LAK on r²SCAN geometries run on a-InGaO (In:Ga = 1:2), In atom (neighbours O at 2.07, 2.07, 2.11, 2.12 and 2.42 Å; nearest metal Ga at 3.16 Å; 4.35 Å from the defect) at an O vacancy with one H 2.4 Å away (charge 0; as H on metal; the missing O was bonded to 2 In and 1 Ga; the metals nearest to the vacant site are Ga at 1.7 Å, In at 2.0 Å, In at 2.6 Å, In at 3.1 Å and Ga at 3.5 Å) (remark: not checked against measurements; a learned potential made the glass; the isotropic part lacks core polarization; this form is never the stable one in HSE06) finished: Fermi contact term for ¹¹⁵In = 67.9 MHz, principal ¹¹⁵In hyperfine coupling constant of least magnitude = 66.0 MHz, ¹¹⁵In A-tensor principal value (middle by absolute value) = 66.3 MHz, largest-magnitude principal value of the ¹¹⁵In hyperfine tensor = 71.5 MHz
HSE06 on r²SCAN geometries run on amorphous In-Ga-Zn oxide (In:Ga:Zn = 2:1:2), In atom (neighbours O at 2.07, 2.10 and 2.14 Å; nearest metal Zn at 3.24 Å; 1.65 Å from the defect) with the most spin in its sphere at an O vacancy with one H 3.3 Å away (charge 0; as H on metal; the missing O was bonded to 1 In, 1 Ga and 1 Zn; the metals nearest to the vacant site are In at 1.7 Å, Zn at 2.1 Å, In at 2.2 Å, Ga at 3.4 Å and In at 3.5 Å) (remark: not checked against measurements; a learned potential made the glass; this method's Ga and In couplings were 30 to 70% too small in two measured radicals; the isotropic part lacks core polarization; this form is never the stable one in HSE06) finished: Fermi contact term for ¹¹⁵In = 4280 MHz, principal ¹¹⁵In hyperfine coupling constant of least magnitude = 4176 MHz, ¹¹⁵In A-tensor principal value (middle by absolute value) = 4182 MHz, largest-magnitude principal value of the ¹¹⁵In hyperfine tensor = 4483 MHz
HSE06 on r²SCAN geometries run on non-crystalline InGaZnO4, In atom (neighbours O at 2.07, 2.12, 2.12 and 2.27 Å; H at 1.80 Å; nearest metal Zn at 2.99 Å; 1.8 Å from the defect) at an O vacancy holding one H (charge 0; as H on metal; the missing O was bonded to 3 In; nearest metals In at 2.0 Å, In at 2.2 Å, In at 2.3 Å, Zn at 3.1 Å and In at 3.1 Å) (remark: not checked against measurements; a learned potential made the glass; the structure isn't a minimum in HSE06; it may ionize in a larger cell; this method's Ga and In couplings were 30 to 70% too small in two measured radicals; the isotropic part lacks core polarization; this form is never the stable one in HSE06) finished: Fermi contact term for ¹¹⁵In = -106 MHz, principal ¹¹⁵In hyperfine coupling constant of least magnitude = -95.0 MHz, ¹¹⁵In A-tensor principal value (middle by absolute value) = -109 MHz, largest-magnitude principal value of the ¹¹⁵In hyperfine tensor = -112 MHz
HSE06 on r²SCAN geometries run on amorphous In-Ga oxide (In:Ga = 1:1), In atom (neighbours O at 2.06, 2.10, 2.16, 2.22 and 2.29 Å; nearest metal Ga at 2.84 Å; 2.72 Å from the defect) at an O vacancy holding one H (charge 0; as H on metal; the missing O was bonded to 3 In and 1 Ga; nearest metals Ga at 1.7 Å, In at 2.2 Å, In at 2.7 Å, In at 2.8 Å and Ga at 3.5 Å) (remark: not checked against measurements; a learned potential made the glass; this method's Ga and In couplings were 30 to 70% too small in two measured radicals; the isotropic part lacks core polarization; this form is never the stable one in HSE06) finished: Fermi contact term for ¹¹⁵In = 775 MHz, principal ¹¹⁵In hyperfine coupling constant of least magnitude = 735 MHz, ¹¹⁵In A-tensor principal value (middle by absolute value) = 743 MHz, largest-magnitude principal value of the ¹¹⁵In hyperfine tensor = 848 MHz
LAK on r²SCAN geometries run on amorphous In-Ga-Zn oxide (In:Ga:Zn = 2:1:1), In atom (neighbours O at 2.08, 2.10, 2.18, 2.25, 2.30 and 2.55 Å; nearest metal Ga at 3.11 Å; 2.35 Å from the defect) at an O vacancy with one H 2.4 Å away (charge 0; as H on metal; the missing O was bonded to 1 In and 2 Ga; the metals nearest to the vacant site are In at 1.8 Å, In at 2.4 Å, Ga at 2.6 Å, Zn at 3.0 Å and Ga at 3.5 Å) (remark: not checked against measurements; a learned potential made the glass; the isotropic part lacks core polarization; this form is never the stable one in HSE06) finished: Fermi contact term for ¹¹⁵In = -45.1 MHz, principal ¹¹⁵In hyperfine coupling constant of least magnitude = -27.1 MHz, ¹¹⁵In A-tensor principal value (middle by absolute value) = -52.6 MHz, largest-magnitude principal value of the ¹¹⁵In hyperfine tensor = -55.5 MHz
LAK on r²SCAN geometries run on amorphous In-Ga-Zn oxide (In:Ga:Zn = 5:1:3), In atom (neighbours O at 2.03, 2.12, 2.20, 2.22 and 2.25 Å; nearest metal Zn at 3.14 Å; 2.03 Å from the defect) at an O vacancy with one H 2.4 Å away (charge 0; as H on metal; the missing O was bonded to 2 In, 1 Ga and 1 Zn; the metals nearest to the vacant site are In at 2.0 Å, In at 2.0 Å, In at 2.6 Å, In at 3.3 Å and Ga at 3.5 Å) (remark: not checked against measurements; a learned potential made the glass; the structure isn't a minimum in HSE06; it may ionize in a larger cell; the isotropic part lacks core polarization; this form is never the stable one in HSE06) finished: Fermi contact term for ¹¹⁵In = 914 MHz, principal ¹¹⁵In hyperfine coupling constant of least magnitude = 875 MHz, ¹¹⁵In A-tensor principal value (middle by absolute value) = 878 MHz, largest-magnitude principal value of the ¹¹⁵In hyperfine tensor = 989 MHz